| Compound | Symmetry | System | Functional | Remark | Result |
|---|---|---|---|---|---|
| ZrC | Fm-3m | Na on Zr's site | r2SCAN | - | Na Bader charge 0.80 e; local magnetic moment on Na 0 μB; relaxation volume 2.5 Å³; d<sub>min</sub>(Na-C) 2.48 Å |
| single interstitial Na atom in a-Ru<sub>72</sub>B<sub>28</sub> | - | starting positions at the largest voids, after relaxation, mean over sites | r2SCAN | a learned potential made the glass | Q<sub>B</sub>(Na) at the TS of the lowest-E<sub>a</sub> hop 0.76 e; atomic volume of Na from Bader analysis, saddle point of the easiest hop 6.5 Å³; atomic magnetic moment of Na at the saddle of the minimum-barrier hop 0 μB; nearest-neighbor distance of Na at the saddle point of the lowest-barrier hop 2.39 Å |